Calculated properties

crystal & symmetry & case & theory & remark & result \\
\hline
monoclinic HfO2 & P21/c & F on O's site next to In on Hf's site, charge -1, spin 1/2, on the O site with 3 Hf at a mean 2.08 Å, about C1 symmetry, nucleus: Hf with 7 O at 2.06 to 2.24 Å, 4.01 Å from the atom with the most spin & r²SCAN on HSE06 geometries & this charge is never the stable one & site spin magnetisation (Voronoi-cell integration) 0.018 electrons \\
Si (silicon) & - & substitutional S atom adjacent to a substitutional Te atom, charge +1, spin 1/2, about Cs symmetry, nucleus: Si with 4 Si at 2.35 to 2.37 Å, 3.75 Å from the atom with the most spin, mean of 2 alike & HSE06 & probably depends on the cell's size; sensitive to the k-mesh & site spin magnetisation (Voronoi-cell integration) 0.013 electrons; l = 0 projected spin population in the atom's PAW sphere 0.002 electrons; integrated p spin density inside the atomic PAW sphere 0.001 electrons; integrated d spin density inside the atomic PAW sphere 0.001 electrons \\
AlN (aluminum nitride) & - & Sc incorporated on the Al sublattice adjacent to a missing Al atom, charge -2, spin 1/2, about C1 symmetry, nucleus: Sc with 5 N at 1.93 to 2.72 Å, part of the defect, 4.36 Å from the atom with the most spin & PBEsol on HSE06 geometries & - & site spin magnetisation (Voronoi-cell integration) 0.002 electrons \\
Si$_2$N$_2$O (disilicon dinitride oxide) & Cmc2$_1$ & B incorporated on the Si sublattice adjacent to F incorporated on the O sublattice, charge -1, spin 1/2, about C1 symmetry, nucleus: Si with 1 O at 1.63 Å and 3 N at 1.69 to 1.75 Å, 3.26 Å from the atom with the most spin & HSE06 & this charge is never the stable one & site spin magnetisation (Voronoi-cell integration) 0.023 electrons; l = 0 projected spin population in the atom's PAW sphere 0.006 electrons; integrated p spin density inside the atomic PAW sphere 0.009 electrons; integrated d spin density inside the atomic PAW sphere 0.004 electrons \\
zinc-blende Si$_{0.5}$Ge$_{0.5}$ & F-43m & Ni incorporated on the Si sublattice, an ordered alloy, charge -1, spin 1/2, about Cs symmetry, nucleus: Ge with 4 Si at 2.40 Å, 6.1 Å from the atom with the most spin, mean of 2 alike & r²SCAN on HSE06 geometries & not the lowest state that a search found; not HSE06's ground state & site spin magnetisation (Voronoi-cell integration) 0.022 electrons \\
baddeleyite (zirconium dioxide) & - & Ca incorporated on the Zr sublattice adjacent to Ta incorporated on the Zr sublattice, charge 0, spin 1/2, about C1 symmetry, nucleus: Ta with 7 O at 1.85 to 2.27 Å, part of the defect, 4.4 Å from the atom with the most spin & PBEsol on HSE06 geometries & this charge is never the stable one & site spin magnetisation (Voronoi-cell integration) -0.001 electrons \\
4H-silicon carbide & - & B incorporated on the Si sublattice adjacent to antisite C on the Si sublattice, 4H polytype, charge 0, spin 1/2, on the quasi-cubic site of Si and the quasi-cubic site of Si, about C1 symmetry, nucleus: C with 1 C at 1.57 Å and 2 Si at 1.90 to 1.92 Å, with the most spin & r²SCAN on HSE06 geometries & - & site spin magnetisation (Voronoi-cell integration) 0.667 electrons \\
InP (indium(III) phosphide) & - & Cd incorporated on the In sublattice adjacent to Cd incorporated on the In sublattice, charge -1, spin 1/2, about C2v symmetry, nucleus: In with 4 P at 2.55 to 2.56 Å, 10.54 Å from the atom with the most spin, mean of 2 alike & r²SCAN on HSE06 geometries & probably depends on the cell's size & site spin magnetisation (Voronoi-cell integration) 0.002 electrons \\
zinc-blende GaP & F-43m & Mg on Ga's site next to O on P's site, charge -1, spin 1/2, about Cs symmetry, nucleus: Ga with 4 P at 2.36 to 2.37 Å, 3.9 Å from the atom with the most spin & PBEsol on HSE06 geometries & - & site spin magnetisation (Voronoi-cell integration) 0.019 electrons \\
C (carbon) & Fd-3m & substitutional B atom adjacent to a substitutional Sn atom, charge 0, spin 1/2, about C3v symmetry, nucleus: C with 4 C at 1.52 to 1.55 Å, 5.47 Å from the atom with the most spin, mean of 3 alike & r²SCAN on HSE06 geometries & - & site spin magnetisation (Voronoi-cell integration) 0.006 electrons \\
GaAs (gallium(III) arsenide) & - & Na incorporated on the Ga sublattice, charge -1, spin 1/2, about C3v symmetry, nucleus: Ga with 4 As at 2.44 to 2.45 Å, 5.84 Å from the atom with the most spin, mean of 3 alike & HSE06 & - & site spin magnetisation (Voronoi-cell integration) 0.013 electrons; l = 0 projected spin population in the atom's PAW sphere 0.001 electrons; integrated p spin density inside the atomic PAW sphere 0.010 electrons; integrated d spin density inside the atomic PAW sphere 0.002 electrons \\
bixbyite yttria & - & F incorporated on the O sublattice adjacent to a missing O atom, charge 0, spin 1/2, about C1 symmetry, nucleus: Y with 4 O at 2.22 to 2.35 Å and 1 F at 2.58 Å, with the most spin & PBEsol on HSE06 geometries & - & site spin magnetisation (Voronoi-cell integration) 0.273 electrons \\
Ge (germanium) & - & substitutional Au atom, at the measured lattice, charge -2, spin 1/2, about Cs symmetry, nucleus: Ge with 3 Ge at 2.43 to 2.46 Å and 1 Au at 2.45 Å, with the most spin & PBEsol on HSE06 geometries & not a gapped ground state in this method; sensitive to the k-mesh & site spin magnetisation (Voronoi-cell integration) 0.110 electrons \\
beta-gallium(III) oxide & - & Cl incorporated on the O sublattice adjacent to Li incorporated on the Ga sublattice, charge 0, spin 1/2, on the Ga site with 4 O at a mean 1.84 Å and the O site with 3 Ga at a mean 1.91 Å, about C1 symmetry, nucleus: Ga with 4 O at 1.83 to 1.86 Å, 3.28 Å from the atom with the most spin & PBEsol on HSE06 geometries & - & site spin magnetisation (Voronoi-cell integration) -0.001 electrons \\
corundum (aluminum oxide) & - & interstitial Co atom, charge +1, spin 1, about S6 symmetry, nucleus: Co with 6 O at 2.05 Å and 2 Al at 2.18 Å, part of the defect and with the most spin & PBEsol on HSE06 geometries & - & site spin magnetisation (Voronoi-cell integration) 1.749 electrons \\
HfZrO4 & Pc & Ga on Hf's site next to W on Hf's site, polar orthorhombic phase, Hf and Zr in alternate (001) planes, charge 0, spin 1/2, about C1 symmetry, nucleus: Zr with 7 O at 2.06 to 2.27 Å, 3.39 Å from the atom with the most spin & PBEsol on HSE06 geometries & - & site spin magnetisation (Voronoi-cell integration) 0.013 electrons \\
bixbyite indium(III) oxide & Ia-3 & F incorporated on the O sublattice adjacent to Zn incorporated on the In sublattice, charge +1, spin 1/2, on the In site with 6 O at a mean 2.19 Å, about C1 symmetry, nucleus: F with 3 In at 2.18 to 2.35 Å, part of the defect, 3.65 Å from the atom with the most spin & PBEsol on HSE06 geometries & - & site spin magnetisation (Voronoi-cell integration) -0.001 electrons \\
rutile stannic oxide & P4$_2$/mnm & Co incorporated on the Sn sublattice, charge -1, spin 2, about D2h symmetry, nucleus: Sn with 6 O at 2.05 to 2.09 Å, 3.68 Å from the atom with the most spin, mean of 4 alike & r²SCAN on HSE06 geometries & - & site spin magnetisation (Voronoi-cell integration) 0.003 electrons \\